First-principles data

Pb₂HgSTeSe [Cm, monoclinic] / MACE-MPA-0 (machine-learned potential) / volume 29.5 Å³/atom
Fe₂MnPt [Fm3̄m, cubic] / rVV10 / volume 13.5 Å³/atom
BaCa₃O₄ [Cmmm, orthorhombic], at 6 GPa / DFT (LDA) / volume 14.3 Å³/atom
TaRu₈ [I4/mmm, tetragonal], -0.5% uniaxial strain along [001] / DFT-PBEsol / volume 13.8 Å³/atom
CaCu₂O₃ [Pmmn, orthorhombic] / DFT-r2SCAN / volume 12.2 Å³/atom
Hf2ZrGe2 [P4/mbm] / r²SCAN+SOC / volume 19.0 Å³/atom
ZrSi5Ge6 [P3m1] / DFT-PBEsol / volume 22.4 Å³/atom
PbGeBr₄ [C2/m, monoclinic] / rVV10 / volume 32.7 Å³/atom